Simulation summary

## Si4O5N2-covered Si(001), added O atom (bonded to 2 Si at 1.64 to 1.68 Å with an angle of 147°; at the interface) at a Si dangling bond (backed by three Si, a model of the Pb1 centre) with added O (charge +1; 0.5 Å into the Si from the interface) in a stack
HSE06 ΔSCF results
remark: atoms' shifts narrowly missed their lab check; one small model of the interface
ΔEB(O 1s) referenced to the average line position inside the a-Si4O5N2 layer without the defect: -0.49 eV

## Ga vacancy near the Si3N4 interface on both polar faces of Al0.25Ga0.75N, 3.9 Å into the Al0.25Ga0.75N from interface 2, the N face, (000-1), of Al0.25Ga0.75N against Si3N4, at a site bonded to 4 N
TASK results
remark: one site in one model; a nearby site is lower; a lower state of another sort isn't counted; the same calculation in HSE06 missed its lab check
effective correlation energy U for defect charge q = 0: 0.61 eV

## missing O atom with added N near the SiO2/Si(001) interface (model 3), 0.3 Å into the Si from interface 1
HSE06 results
remark: one site in one model; a metastable level; this method missed its lab check
(0/-1) charge transition level above the Si VBM: 0.37 eV

## GaInAs2, recoiling In atom, CuAu-ordered zinc blende structure, bonded to 4 As, 144-atom cell at 0 K, kicked along [-0.52 -0.3 1], 24° from pointing at a bonded neighbour, on a line that passes 1.1 Å from the As atom 2.4 Å ahead, one trajectory after a recoil of 17.2 eV
r2SCAN molecular dynamics results
PKA kinetic energy at t = 7.21 fs: 16.35 eV
PKA kinetic energy at t = 11.55 fs: 14.74 eV
PKA kinetic energy at t = 16.17 fs: 12.04 eV
PKA kinetic energy at t = 24.32 fs: 7.18 eV
PKA kinetic energy at t = 33.14 fs: 5.39 eV
PKA kinetic energy at t = 50.62 fs: 4.41 eV

## Co atom inserted into amorphous GeSe, charge +1, mean over cells' lowest sites
r2SCAN results
remark: a learned potential made the glass; charge or spin leaves the guest in some cells
net Bader charge of Co: 0.18 e
total magnetic moment: 1 Bohr magnetons

## the reaction Ru(cod)(CO)3* → Ru(cod)(CO)2* + CO* on Ru(0001) precovered with 7.5 O per nm², 1.59 nm² cell, cod: 1,5-cyclooctadiene
harmonic transition-state theory on r2SCAN+rVV10//rev-vdW-DF2 results
remark: the same calculation in rev-vdW-DF2 missed its lab check on clean surfaces' barriers; a ligand is bound by another atom than usual; the barrier may be far too high, as the path may not begin at the reactant's lowest pose; may be too fast, as any rise to the separated fragments isn't counted
log10 k_fwd (s⁻¹) at 200 °C: 7.4
log10 k_fwd (s⁻¹) at 300 °C: 8.4
log10 k_fwd (s⁻¹) at 400 °C: 9.2

## COH adsorbed on Al-terminated D023-ZrAl3(110)
rev-vdW-DF2 results
remark: this method missed its lab check
formation energy (gas-phase references: CH4, H2O, H2): 2.32 eV

## dissociation of adsorbed SiHCl3 into SiHCl2* and Cl* on Si-terminated WSi2(112) (tetragonal phase) bearing 4.0 N(CH3)2 per nm², 1.24 nm² cell
r2SCAN+rVV10//rev-vdW-DF2 results
remark: not checked against measurements
surface reaction energy ΔE, each adsorbate in its own cell: -0.78 eV

## cleavage of the Si–O bond by aqueous HF2⁻ in the Si(OSiH3)F2-OSiH3 cluster model of SiO2, 1 further explicit water, etchant at 1 mol/L, a second alternative to the lowest path found, associative path
r2SCAN-D4/SMD//B3LYP-D4 results
remark: this method missed its lab check; with so few waters the barrier may be far off
Gibbs free energy barrier at 25 °C (largest rise from the reactants or any preceding minimum): 35.5 kJ mol⁻¹

## cubic In2O3, S_{O}, charge +2, C1 symmetry, local vibrational mode: the only one, mainly a stretch of O-S
r2SCAN results
remark: its lab check passed, but had no case like this
mode frequency (harmonic): 749 cm^-1
harmonic frequency with ³⁴S substituted for the defect's ³²S: 743 cm^-1
harmonic vibrational frequency with ¹⁸O substituted for ¹⁶O at an O site 1.68 Å from the defect S atom: 721 cm^-1

## a-In-Si-O (In:Si = 5:1) containing an H_i defect, 155-atom sample no. 5
r2SCAN + transition-state theory results
remark: a learned potential made the glass; not checked against measurements
proton-to-deuteron diffusion coefficient ratio at 100 °C: 4.2
proton-to-deuteron diffusion coefficient ratio at 200 °C: 2.8
proton-to-deuteron diffusion coefficient ratio at 300 °C: 2.2
proton-to-deuteron diffusion coefficient ratio at 400 °C: 1.9

## AlMo3 (space group Pm-3n), Ge diffusion by exchange with a vacancy, starting from Ge on Mo's site and a vacancy of Mo, whose lowest pair has Ge moved to Al's site, rich limits set by the pure elements or spontaneous vacancies, ignoring other compounds
RPBE on r2SCAN geometries results
remark: the same calculation in r2SCAN missed its lab check; an upper bound; diffusion in real samples may be far faster
Q with thermal equilibrium vacancies (Mo-rich limit): 4.66 eV
Q with thermal equilibrium vacancies (Al-rich limit): 4.35 eV

## orthorhombic-phase (100) Hf0.5Zr0.5O2 on top of a-SiO2, Si atom (bonded to 3 O at 1.61 to 1.66 Å and 1 Si at 2.27 Å; 2.6 Å from the defect's centre; 1.6 Å into the amorphous SiO2 from the interface) at an O vacancy (charge 0; 0.6 Å into the amorphous SiO2 from the interface) in a stack
r2SCAN ΔSCF on HSE06 geometries results
remark: atoms' shifts narrowly missed their lab check; one small model of the interface; the alloy is an ordered stand-in; includes a wider rearrangement of the stack; the frozen core made Si's shifts 12% too large in test molecules
Si 2p CLS vs. the same atom with the defect absent: -1.08 eV

## interstitial O in amorphous In-Ga-Zn oxide (In:Ga:Zn = 2:1:2), at a site where it rests at charge 0 as a peroxide ion, with O bonded to Ga at 1.88 Å, In at 2.24 Å, and O bonded to In at 2.19 Å, In at 2.24 Å
HISS results
remark: a learned potential made the glass; not checked against measurements, and a related check on crystals missed; one site in one model; includes a lasting rearrangement of the glass
trap depth Ec − Et (0/-2): 1.21 eV
trap level Et − Ev (0/-2): 1.96 eV

## 4H-SiC (P63mc) with Sb on 0.781% of the C sites (3.8×10²⁰ cm⁻³), periodic array of neutral dopants, site beside 4 Si (hexagonal), at the undoped r2SCAN lattice, site symmetry 3m, no spin-orbit coupling
TASK on r2SCAN geometries results
remark: not checked against measurements; another form is close in energy, and other methods may prefer it
shift of the conduction band minimum on doping, referenced to the host atomic cores: -0.076 eV
unfolded weight at the conduction band edge Ec: 89 %
projection of the CBM state onto Sb: 2.0 %

## Ir (space group Fm-3m), randomly placed As atoms on Ir sites, 12.0 per 100 lattice sites, atoms at rest, averaged over directions
r2SCAN + Kubo-Greenwood on PBEsol geometries results
remark: spin-orbit coupling, which is left out, would probably raise it
residual resistivity ρ0: 54.3 uOhm cm
residual resistivity per unit defect concentration: 4.5 μΩ cm per % of sites

## monoclinic HfO2 (space group P21/c), F on O's site next to Lu on Hf's site, charge -1, spin 1/2, on the O site with 3 Hf at a mean 2.08 Å, about C1 symmetry, nucleus: Hf with 7 O at 2.04 to 2.26 Å, 5.65 Å from the atom with the most spin
HSE06 results
remark: hardly checked against measurements for such a metal; the orbital term is left out, and may be large; the isotropic part lacks core polarization
Hf-177 isotropic HFCC: 17.7 MHz
axial part (A∥ − A_iso)/2 of the ¹⁷⁷Hf hyperfine tensor: -0.43 MHz

## gaseous Ti(CF3)4, name: tetrakis(trifluoromethyl)titanium
ωB97M-V//ωB97X-D3(BJ) results
F(2p) character of the hole left by vertical ionisation: 46 %
C(2p) character of the hole left by vertical ionisation: 27 %
Ti(4s) character of the hole left by vertical ionisation: 13 %
C(2s) character of the hole left by vertical ionisation: 9 %
weight of the vertical-ionisation hole orbital outside the span of the occupied free-atom shells: 4 %
root-mean-square radius of the orbital emptied on vertical ionisation: 2.4 Å

## amorphous SiO2 of low density, reaction Si-O + NH3 → Si-NH2 + H-O of one molecule with one Si-O bond, at one 1.63 Å bond picked as typical, with the attacked Si bonded to 4 O, and the leaving O to 2 Si at an angle of 136° to the bond
r2SCAN on r2SCAN+rVV10 geometries results
remark: not checked against measurements; the glass is a bond-switching model
energy of the pre-reaction complex relative to the gas-phase molecule and the bare glass: 0.17 eV

## Co (space group P6_3/mmc), migration of the S interstitial, ferromagnetic, in the fastest direction, within the (001) plane, under 1 bar of S2, as if the solution stayed dilute and no compound formed
RPBE + harmonic transition-state theory results
remark: not checked against measurements
log10 permeability in atoms/(m·s) at 100 °C: -16.2
log10 permeability in atoms/(m·s) at 400 °C: -0.9
log10 permeability in atoms/(m·s) at 800 °C: 6.3

## the reaction AlF2I* → AlFI* + F* on Al-terminated Ni2Al3(10-11)
harmonic transition-state theory on RPBE//rev-vdW-DF2 results
log10 k_fwd (s⁻¹) at 200 °C: 7.4
log10 k_fwd (s⁻¹) at 300 °C: 8.5
log10 k_fwd (s⁻¹) at 400 °C: 9.2
log10 of the reverse rate coefficient in s⁻¹ per surface site at 300 °C, for unit coverages of the reacting species: 9.7
log10 of the reactive sticking coefficient at 300 °C: 0.0

## the transition state of the gas-phase protolysis Ru(MeCp)2 + HI → Ru(MeCp)I + MeCpH, singlet path; MeCpH: 1-methylcyclopentadiene
ωB97X-D3(BJ) results
forming H–C bond length: 1.13 Å
H–C Mayer bond order (forming bond): 0.80

## gas-phase dissociative ionization e⁻ + Ge(hmds)(OH) → Ge(OH)⁺ + hmds + 2 e⁻, hmds: bis(trimethylsilyl)amido
PBE0-D3(BJ)//ωB97X-D3(BJ) results
remark: not checked against measurements
0 K thermochemical threshold energy: 10.72 eV

## reaction Ni(EtCp)2* + H* → Ni(EtCp)* + EtCpH* on Ni(111), EtCpH: 1-ethylcyclopentadiene
rev-vdW-DF2 results
remark: this method puts whole depositions too far uphill
surface reaction energy ΔE, each adsorbate in its own cell: -1.13 eV

## Zn2SnO4 (P4122) with In at 3.1×10²¹ cm⁻³ on 12.5% of Zn sites, periodic array of neutral dopants, site beside 4 O, at the undoped r2SCAN lattice, site symmetry 2, no spin-orbit coupling
r2SCAN results
remark: not checked against measurements; another form is close in energy, and other methods may prefer it
number of delocalised electrons contributed per dopant: 1

## interstitial O defect in the near-interface region of a SiO2/4H-SiC(11-20) stack, 1.7 Å into the 4H-SiC from interface 2, bonded to 3 Si at charge +2, bonded to 1 C + 1 Si at charge -2
HSE06 results
remark: one site in one model
net magnetic moment (spin only) in charge state 0: 0.00 Bohr magnetons
shortest bond distance from the O atom, to a neighbouring C, charge state 0: 1.412 Å
partial charge of the oxygen atom from intrinsic atomic orbitals, charge state 0: -0.64 e

## initially adsorbate-free anatase TiO2(001) with 3.1 × 10¹⁴ O atoms/cm² replaced, 2 Br for each O, reaction O(surface) + 2 HBr(g) → 2 Br(surface) + H2O(g), 1.28 nm² cell
RPBE//r2SCAN+rVV10 results
remark: not checked against measurements; a rebuilt layer, which a real surface needn't reach; the starting surface has a lower form
incremental reaction energy, averaged from 1.6 per nm² up to this coverage: -0.20 eV

## bare rutile SnO2(110), etch step *OH + *OH → *O + H2O(g) (H2O forming from OH and a neighbouring OH; once the site has reacted with 2 HCl), 1.29 nm² cell
transition-state theory on rev-vdW-DF2//r2SCAN+rVV10 results
remark: not checked against measurements; sensitive to the slab's thickness; the initial surface may have a lower form; the products lie above the transition state
log10 of the first-order rate constant (s⁻¹) for crossing the reaction barrier at 25 °C: -21.0
log10 of the first-order rate constant (s⁻¹) for crossing the reaction barrier at 250 °C: -6.1
log10 of the first-order rate constant (s⁻¹) for crossing the reaction barrier at 600 °C: 1.8

## MoH2Cp2 adsorbed on Si-terminated tetragonal MoSi2(112) precovered with 7.3 H per nm², 1.65 nm² cell
rev-vdW-DF2 results
remark: the surface itself rearranges
shortest interfacial Mo–Si bond, adsorbate Mo to surface Si: 2.96 Å
shortest interfacial H–Si bond, adsorbate H to surface Si: 1.89 Å
d_max(Mo-C) within the adsorbate: 2.36 Å
maximum C-C bond length within the adsorbate: 1.44 Å
d_max(Mo-H) within the adsorbate: 1.75 Å

## am-InGaZnO4, nearest metal to an H on metal at an O vacancy holding one H (charge -1; with two electrons trapped on metals)
r2SCAN ΔSCF results
remark: not checked against measurements; a learned potential made the glass; without the cell's charged background, about 0.2 eV higher per unit of positive charge; most sites may ionize in a larger cell; some sites aren't minima in HSE06; some sites include a lasting rearrangement of the glass; most sites are probably less stable than at charge +1
ΔEB(Ga 2p) relative to the Ga average in the defect-free film (mean of 24 sites where the atom is Ga): -0.18 eV
Ga 2p XPS binding-energy shift from the element's average in the defect-free film (lowest of 24 sites occupied by Ga): -0.63 eV
ΔBE(Ga 2p) relative to the Ga mean in the defect-free film (max of 24 Ga sites): 0.22 eV
Ga 2p core-level shift (CLS) from the mean Ga 2p binding energy of the defect-free film, averaged over the 13 sites with 3 O and 1 H nearest neighbours: -0.14 eV
Ga 2p core-level shift (CLS) from the mean Ga 2p binding energy of the defect-free film, averaged over the 10 sites with 4 O and 1 H nearest neighbours: -0.21 eV

## 4H-SiC, (F_{i}–V_{Si}) defect complex, 4H polytype, charge -1, Cs symmetry, atom: the defect's F, with 1 C as neighbours
PBEsol at r2SCAN's lattice results
remark: the ground state's spin is unsure
ωE (stiffest axis, all other atoms clamped): 609 cm^-1

## perovskite SrZrO3 with 1 Ga substituting for Zr and 1 H interstitial per 8 formula units, lowest arrangement found, stress-free, space group P1, pseudocubic axes a ≤ b ≤ c
r2SCAN+rVV10 results
remark: this method missed its lab check; the cell is polar, so this may be a frozen ferroelectric's response
soft-mode frequency (E ∥ a): 236 cm^-1
soft-mode frequency along the b axis: 202 cm^-1
soft TO mode frequency for E ∥ c: 209 cm^-1
soft-mode dielectric strength normalised to the sum over all polar phonons (E ∥ a): 0.15
soft-mode fraction of the ionic dielectric tensor component ε_ion,bb: 0.08
soft-mode share of the c-axis lattice permittivity: 0.14